Calculated properties

We ran rev-vdW-DF2 with spin-orbit coupling on a 5-layer stack of MoS2 in AbA CaC AcA CbC BcB stacking (sites lettered from the bottom, anions in capitals) (remark: not checked against measurements) and found that its E_VBM(Γ) − E_vac (top side) is -5.570 eV, its layer-projected weight of the valence band maximum (VBM) on layer 1 from the bottom is 4 %, its layer-projected weight of the valence band maximum (VBM) on layer 2 from the bottom is 17 %, its layer-projected weight of the valence band maximum (VBM) on layer 3 from the bottom is 33 %, its layer-projected weight of the valence band maximum (VBM) on layer 4 from the bottom is 36 % and its layer-projected weight of the valence band maximum (VBM) on layer 5 from the bottom is 9 %.

We ran HSE06 ΔSCF on r2SCAN geometries on a substitutional In dopant next to a substitutional N dopant in diamond cubic silicon (charge 0, atom: In with 1 N at 2.51 Å and 3 Si at 2.55 Å, part of the defect) (remark: such values missed their lab check, which had only other elements; one k-point can split like atoms by about 0.3 eV) and found that its In 3d XPS chemical shift vs. In on the Si site (q = -1) is 1.13 eV.

We ran optB88-vdW on rev-vdW-DF2 geometries on an ordered monolayer of the carboxylic acid C12H24O2 (R-COOH → RCOO* + ½ H2, R = undecyl) on Ru(0001) (clean surface) (1-molecule cell, 3.97 molecules/nm²) (remark: this kind of calculation missed its lab check; such changes were mostly too negative; noisy by about 0.05 eV) and found that its Φ_coated − Φ_uncoated is -1.46 eV.

When interstitial Co in C (Fd-3m) is calculated with DD-RSH-CAM (remark: a lower state may be missing; a further charge may be stable; this method missed its lab check), the upper limit of the stable charge-state range is 1 e and the lowest stable charge state q is -1 e.

When a full inhibitor layer of trimethoxy(phenyl)silane (bound by SiPh(OMe)3 + H* → SiC8H11O2* + CH4O) on a-SiO₂ with an OH site density of 4.1 sites/nm² (2.1 molecules per nm² in a 1.45 nm² surface cell) is calculated with r2SCAN+rVV10 (remark: this method missed its lab check on layers' densities and losses; one patch of a glass that a learned potential made; the slab has a lower form; this layer may not form), the mean reaction energy per molecule is -0.77 eV and the reaction energy for re-adsorption of the most weakly bound molecule is -0.94 eV.

We ran r2SCAN with semicore states on an O atom (bonded to 3 Ga at 1.84 to 1.93 Å) in amorphous Ga2O3 (defect-free, quenched sample 3) (remark: such values missed their lab check; a learned potential made the glass) and found that its ¹⁷O quadrupole coupling constant (C_Q) is 5.15 MHz.

When Si on N's site in β-Si3N4 (P63/m) (in its lowest form at each charge) is calculated with r2SCAN meta-GGA (remark: not checked against measurements), the trace of the relaxation volume tensor for q = +2, EF at the VBM is 14.9 Å^3 and the relaxation volume in charge state +2 with the Fermi level at the conduction band minimum is 19.5 Å^3.

When Mo replacing Ga in CuAu-ordered GaAlAs₂ (alloy with ordered site occupancies) is calculated with r2SCAN meta-GGA (remark: this charge state isn't settled), the minimum Mo–As interatomic distance in charge state 0 is 2.46 Å, the displacement of Mo from the lattice site in charge state 0 is 0.01 Å, the minimum Mo–As interatomic distance in charge state -1 is 2.45 Å and the displacement of Mo from the lattice site in charge state -1 is 0.01 Å.